First-principles data

Compound	Space group	System	Method	Remark	Result
CdTi4P4S	I4/mmm	-	DFT-r2SCAN	doubtful: it includes the strain energy of another functional's geometry	E_f -0.72 eV per atom
WMoO6	P4mm	-	PET-OMAD-S (machine-learned potential)	-	volume per atom 13.9 Å3/atom
Cs2AgCrF6	P-3m1	-	PBE+U	-	maximum spin magnetic moment on a single atom 2.910 Bohr magnetons
BaSr2Ti3O9	P-3m1	+1% (0001) biaxial strain, out-of-plane dimension fixed	mBJ	doubtful: the result may have an error that comes from the set-up or the analysis	me* 0.81 mₑ
GaAlAsP	Cm	ε_[100] = +1.5%, uniaxial	HSE06@PBE	-	theoretical lowest direct bandgap 2.255 eV
InGaAlSb3	P3m1	-1.2% biaxial strain in the (0001) plane	DFT-PBEsol	-	a 4.368 Å; unit-cell parameter c 10.92 Å; density ρ 5.308 g/cm^3; average nearest-neighbor distance 2.670 Å; shortest Ga nearest-neighbour distance 2.653 Å; maximum distance from Ga to its first-shell neighbors 2.664 Å
LiMg6MnO8	P4/mmm	-	DFT (LDA)	-	density of states N(E) averaged over approximately EF ± 0.4 eV 0.053 states/eV per atom; near-EF spin polarization 25.59 %; maximum spin magnetic moment on a single atom 3.565 Bohr magnetons
AgCu4NiSn2	Pm	+0.8% biaxial strain in the (010) plane	DFT-r2SCAN	-	theoretical band-gap energy 0.00 eV